Computed values

Crystal, Space group, System, Method, Remark, Result
initially clean Ir(100) after adsorption of 27.2 O atoms per nm², -, "reaction 1/2 O2(g) → O(surface), 1.18 nm² cell", rev-vdW-DF2//r²SCAN+rVV10, "r2SCAN+rVV10 missed its lab check; a rebuilt layer, which a real surface needn't reach", mean reaction energy between zero coverage and this coverage -1.33 eV; average reaction energy from 20.4 per nm² to this coverage -1.31 eV
TaCl* → Ta* + Cl* on Al-terminated Al3Ta(110) with 8.6 C/nm² precoverage, -, 1.4 nm² cell, RPBE//rev-vdW-DF2, the surface itself rearranges; the layer has a lower arrangement that the search missed; the saddle has no imaginary mode on a rigid slab; may include a further rebuilding of the surface, activation barrier relative to the adsorbed reactant 0.97 eV
W on Zn's site near the interface of amorphous HfO2 on amorphous InGaZn4O7, -, 2.7 Å into the amorphous InGaZn4O7 from interface 1, TASK, one site in one model; shallow levels aren't counted; includes a wider rearrangement of the stack, q for E_VBM ≤ EF ≤ E_CBM in a-InGaZn4O7 4 e
"orthorhombic antipolar HfO2 (space group No. 61, Pbca) containing lanthanum on 12.5% of its cation sites and charge-balancing oxygen vacancies on 3.12% of its O sites", -, "clamped to the polar phase's (001) plane at 0% biaxial strain, in its own lowest orientation, one quasi-random Hf28La4O62 cell", HSE06 on r²SCAN+rVV10 geometries, not checked against measurements, "energy difference from the polar Pca2_1 film, E − E_film(Pca2_1) 2.7 meV per formula unit"
α-Ga2O3 (R-3c) with Mo on 6.25% of the Ga sites (2.6×10²¹ cm⁻³), -, "periodic array of neutral dopants, at the undoped r2SCAN lattice, no spin-orbit coupling", HSE06 on r²SCAN geometries, not checked against measurements, calculated VBM-referenced mean energy of the in-gap impurity band (IB) for majority spin 2.78 eV; calculated onset of the in-gap majority-spin impurity band (VBM set to zero) 2.72 eV; calculated energy from the top of the valence band to the top of the majority-spin impurity band within the bandgap 2.91 eV; in-gap impurity band filling (majority spin) 100 %; fraction of the majority-spin in-gap impurity band localized on Mo 78 %; total projected weight on Mo's neighbors of the in-gap impurity states in the majority spin channel 14 %
amorphous SiOₓ with x = 1.75 (modelled as Si40O70), -, "reaction Si-Si + HCl → Si-Cl + H-Si of one molecule with one Si-Si bond, at one 2.35 Å bond picked for a low transition state, with the attacked Si bonded to 3 O and 1 Si, and the leaving Si to 3 O and 1 Si at angles of 105°, 112° and 116° to the bond, in the product", r²SCAN+rVV10, the glass is a bond-switching model, QTAIM charge of the attacked Si center 3.20 e; Bader charge q(Si) of the leaving atom 3.12 e; Bader charge of the chlorine from the molecule -0.76 e; QTAIM charge of the transferred H atom -0.66 e
2H-molybdenum disulphide, No. 194, "Ti_{Mo}, net spin 1 μB at charge -1 and 0 μB at charge -2", r2SCAN, an unsure charge correction, generalised configuration coordinate offset ΔQ between the -1 and -2 charge states 0.35 amu^½ Å; largest atomic displacement between the -1 and -2 charge states 0.02 Å
theta-Al2O3, C2/m, "F on O's site next to interstitial H, charge +1, spin 1/2, on the O site with 3 Al at a mean 1.83 Å, about C1 symmetry, nucleus: H with 1 O at 1.44 Å, part of the defect and with the most spin", DD-PBE0 on HSE06 geometries, this charge is never the stable one, ¹H isotropic hyperfine coupling constant 799 MHz; ¹H dipolar hyperfine coupling T (A∥ = a_iso + 2T) 11.7 MHz; Voronoi spin population of the atom 0.511 electrons
InSb (space group F-43m) doped with 2.3×10²⁰ cm⁻³ Cd occupying 1.56% of the In sublattice, -, "periodic array of neutral dopants, at the undoped r2SCAN+rVV10 lattice, no spin-orbit coupling", r2SCAN, not checked against measurements, VBM position above EF 0.126 eV; conduction band minimum relative to the Fermi level 0.228 eV
wurtzite GaN with Mg on 16.7% of the cation sites and Sn on 16.7% of the cation sites, -, "stress-free, one quasi-random Ga32Mg8Sn8N48 cell", r²SCAN+rVV10, -, CN_eff(Ga) 3.9; average first-shell bond length of Ga 1.954 Å; CN_eff(Mg) 4.0; average first-shell bond length of Mg 2.054 Å; CN_eff(Sn) 4.0; average first-shell bond length of Sn 2.054 Å
3C-silicon carbide, No. 216, "Ca_{C}, charge +2, Ca relaxed off the site, no free-carrier scattering, 1e20 defects/cm³", r²SCAN + T-matrix and Boltzmann transport, this method missed its lab check on dopants that give free carriers, average inverse relaxation time for phonon-defect scattering at 2 THz (mass term only) 0.069 ns⁻¹; average inverse relaxation time for phonon-defect scattering at 3 THz (mass term only) 0.40 ns⁻¹; average inverse relaxation time for phonon-defect scattering at 4 THz (mass term only) 1.5 ns⁻¹; average inverse relaxation time for phonon-defect scattering at 6 THz (mass term only) 14 ns⁻¹; average inverse relaxation time for phonon-defect scattering at 8 THz (mass term only) 66 ns⁻¹; average inverse relaxation time for phonon-defect scattering at 12 THz (mass term only) 28 ns⁻¹
wurtzite gallium(III) nitride, No. 186, "Sn_{Ga}-Li_{Ga} complex, charge -1, Cs symmetry, local vibrational mode: the 7th highest of 9, in a phonon gap", r2SCAN, "its lab check passed, but had no case like this", harmonic isotope shift for ⁷Li → ⁶Li substitution at the defect Li site 8.3 cm⁻¹
dimolybdenum carbide (Mo2C), No. 60, "solute Ta atoms, rich limits set by the pure elements or spontaneous vacancies, ignoring other compounds", r2SCAN, this method missed its lab check, "equilibrium activation energy Q for diffusion via Mo vacancies in the Mo-rich limit, measured from its lowest-energy site 5.09 eV; Q (V_Mo mechanism, equilibrium, C-rich, from the most stable site) 4.83 eV"
amorphous MgSiO3, -, "reaction Mg-O + NH3 → Mg-NH2 + H-O of one molecule with one Mg-O bond, at one 2.09 Å bond picked as typical, with the attacked Mg bonded to 5 O, and the leaving O to 1 Si and 3 Mg at angles of 91°, 95° and 104° to the bond, in the product", r²SCAN+rVV10, a learned potential made the glass; other bonds change too, QTAIM charge of the attacked Mg center 1.68 e; Bader charge q(O) of the leaving atom -1.51 e; Bader charge of the nitrogen from the molecule -1.55 e; QTAIM charge of the transferred H atom 0.65 e
the reaction chd* → cyclo[CH2CHCHCHCHCH]* + H* on Mo(110) precovered with 1.7 PhEt per nm², -, "1.75 nm² cell, PhEt: ethylbenzene, chd: 1,3-cyclohexadiene", RPBE//rev-vdW-DF2, "the layer rearranges into a higher form than its reference, and a lower one may exist; the search may have missed a lower arrangement of the layer", activation barrier relative to the adsorbed reactant 0.36 eV
monoclinic ZrO2, P21/c, "Ir on Zr's site, charge +3, spin 2, about C1 symmetry, nucleus: O with 1 Ir at 1.98 Å and 3 Zr at 2.21 to 2.46 Å, 1.98 Å from the atom with the most spin", HSE06, -, p-projected spin magnetization within the atom's PAW sphere 0.104 electrons
bare W(110), -, "ordered monolayer of C6H6O (R-OH → RO* + ½ H2, R = phenyl), 4.04 molecules per nm², 2 per cell", rev-vdW-DF2, "a ring has leant over, and binds through its carbons", average number of bonds to the surface 6 per molecule; average O–W bond length (molecule–surface) 2.00 Å; average C–W bond length (molecule–surface) 2.47 Å
cleavage of CH3OH* into CH2OH* and H* on the (0001) face of ruthenium predosed with 3.1 Me-amd per square nanometre, -, "1.59 nm² cell, Me-amd: N,N'-dimethylacetamidinate", optB88-vdW//rev-vdW-DF2, the same calculation in rev-vdW-DF2 missed its lab check on clean surfaces' barriers, activation barrier relative to the adsorbed reactant 0.92 eV; reverse activation barrier from the separately adsorbed products 0.92 eV; transition-state energy relative to the gas-phase reactant 0.54 eV
h-boron nitride, No. 194, "O_{N}-C_{B} complex, at the measured lattice, charge 0, Cs symmetry", PBEsol, -, average O–B bond length over 2 bonds to the defect O 1.396 Å; average C–N bond length over 2 bonds to the defect C 1.404 Å
a Ge dangling bond (backed by two Si and one Ge) near the interface of SiO2 on relaxed Si0.5Ge0.5(001), -, "0.5 Å into the Si0.5Ge0.5 from interface 2, total charge 0, reaction: Ge• + HF → Ge-F + H", r2SCAN, "one path at one site in one model; the released atom ends up bonded, not free; only H's modes are counted; not checked against measurements", "ΔZPE of the forward barrier for H -0.173 eV; ZPE correction to Ea,fwd with D in place of H -0.123 eV; ΔZPE‡_rev (H) -0.098 eV; change in reverse barrier height due to zero-point energy, D case -0.070 eV; ZPE(final state) − ZPE(initial state), H isotope -0.075 eV; reaction ZPE change, products minus reactants, with D -0.053 eV"
titanium monosilicide (TiSi), No. 62, Sb_{i}, optB86b-vdW on r²SCAN geometries, not checked against measurements; it pushes an atom of Si off its site, E_sol(Sb) vs. bulk Sb 5.62 eV
BaZrO3 perovskite (2 Y_Zr + 1 O vacancy per 8 f.u.), -, "lowest arrangement found, stress-free, space group Pmm2, pseudocubic axes a ≤ b ≤ c, single domain at 0 K and fixed strain", PBEsol, "the same calculation in r2SCAN+rVV10 missed its lab check; the cell is polar, so this may be a frozen ferroelectric's response", average total (electronic + ionic) dielectric constant 44.1; static dielectric tensor component εaa 50.5; static permittivity in the b direction 41.8; static εr along c 39.9
cubic Y2O3, Ia-3, "vacancy of O next to interstitial H, charge -1, C1 symmetry, local vibrational mode: the 3rd highest of 3", PBEsol at r²SCAN's lattice, -, harmonic vibrational frequency 996 cm⁻¹
gallium vacancy near the interface of Si3N4 with the two polar faces of Al0.25Ga0.75N, -, "5.8 Å into the Al0.25Ga0.75N from interface 1, the metal face, (0001), of Al0.25Ga0.75N against Si3N4, at a site bonded to 4 N", TASK, one site in one model; the same calculation in HSE06 missed its lab check, (0/-1) charge transition level above the VBM of Al0.25Ga0.75N 0.98 eV; (-1/-2) charge transition level above the VBM of Al0.25Ga0.75N 1.55 eV; (-2/-3) charge transition level above the VBM of Al0.25Ga0.75N 1.95 eV